Crystal & Symmetry & System & Functional & Remark & Substitution energy [eV] \\
\hline
SnS2 & C2/m, No. 12 & Bi on the S site (BiS), substituted fraction x = 1/24 & HSE06+D3(BJ) & doubtful: it includes the strain energy of another functional's geometry & 1.74 \\
FeAl6 & Cmcm, No. 63 & Ni on the Al site (NiAl) (site 3 of 3), substituted fraction x = 1/24 & DFT-LDA & doubtful: it includes the strain energy of another functional's geometry & -0.25 \\
L12 Ni3Fe & Pm-3m & Al substituting for Ni, 1 in 24 & r2SCAN+rVV10 & - & -0.50 \\
InAl3B2As6 & P1, No. 1 & Hg on the B site (HgB) (site 1 of 2), substituted fraction x = 1/4 & PET-OMat-S (machine-learned potential) & - & -1.13 \\
Sc3Bi2Se & C2/m, No. 12 & Pb on the Bi site (PbBi) (site 2 of 3), substituted fraction x = 1/12 & r2SCAN+SOC & doubtful: it includes the strain energy of another functional's geometry & 0.27 \\
TiHfCN & P4mm, No. 99 & Zr on the Ti site (ZrTi) (next to 5 C and 1 N), substituted fraction x = 1/12 & PET-MAD-S 1.6 (machine-learned potential) & - & 0.02 \\
IrSF & R3m & I substituting for S, 1 in 16 & r2SCAN+rVV10 & - & 2.73 \\
Fe3Al & Fm-3m & Co substituting for Fe (next to 8 Fe), 1 in 24 & r2SCAN meta-GGA & - & -0.17 \\
Ti4Co7Ge6 & Im-3m, No. 229 & Nb on the Ti site (NbTi), substituted fraction x = 1/8 & DFT (PBEsol) & - & 0.85 \\
Cd2HgSe3 & R3, No. 146 & Zn on the Cd site (ZnCd) (site 2 of 2), substituted fraction x = 1/8 & HSE06 hybrid DFT & - & -0.13 \\
Pd7AlGe2 & I4/mmm, No. 139 & As on the Ge site (AsGe), substituted fraction x = 1/6 & r2SCAN meta-GGA & - & 0.21 \\
TaMo3S7Se & P3m1, No. 156 & As on the S site (AsS) (site 3 of 7), substituted fraction x = 1/28 & r2SCAN meta-GGA & doubtful: it includes the strain energy of another functional's geometry & 2.41 \\